DFT results

N,N,N′,N′-tetramethylsilanediamine at 100 °C by B3LYP-D3(BJ) saddle energies with OrbMol vibrations in transition-state theory -> log10 of the selectivity for oxide 9.38
F3SiNHCH3 (T = 230 °C) by B3LYP-D3(BJ) saddle energies with OrbMol vibrations in transition-state theory -> log10 of the selectivity for oxide 2.10
trimethylmethoxysilane at a temperature of 140 °C by B3LYP-D3(BJ) energies with OrbMol vibrations in transition-state theory -> log10 of the selectivity for oxide 3.71
Si(tBu)2(OMe)2, 280 °C by B3LYP-D3(BJ) saddle energies with OrbMol vibrations in transition-state theory -> log10 of the selectivity for oxide 4.61
SiH2Me(NMe2), 300 °C by B3LYP-D3(BJ) energies with OrbMol vibrations in transition-state theory -> log10 of the selectivity for oxide 6.60